formula; space group; case; experiment; method; theoretical energy band gap [eV]
tetragonal PbTaNO2; P4mm, #99; constrained to the CaTaNO2 lattice; -; HISS+SOC; 2.06
Lu6P3As2Bi; C2/m; -; -; HSE06 hybrid DFT; 0.00
orthorhombic ZrTaAu8; Cmmm, #65; -; -; HSE06 hybrid DFT; 0.00
TaCo6Ti5; Cmmm; -; -; DFT-LDA; 0.00
rhombohedral KNaSrCaI6; R3, #146; ε = +2% along [11-20], all other strain components zero; -; HSEsol; 4.84
tetragonal UPSe; P4/nmm, #129; -; -; DFT-LDA; 0.00
monoclinic C5H4Br2OS2; C2/c, #15; -; -; rVV10; 2.25
Hg4ZnSe2Te3; R3m; +3% shear strain between [0001] and [1-100]; -; HSE06 hybrid DFT; 0.00
rhombohedral IrBO3; R-3c, #167; -; -; DFT-LDA; 1.83
monoclinic Nb2NiSb; P2_1/m, #11; constrained to the Nb2NiAs lattice; -; r2SCAN meta-GGA; 0.00
monoclinic TeAsI; P2_1/m, #11; -; -; GW (G0W0@r2SCAN); 1.43
tetragonal Nb2Pt; P4/nmm, #129; -; Nb2Pt (P42/mnm): band gap = 0 eV (a metal, no gap); HSE06 hybrid DFT; 0.00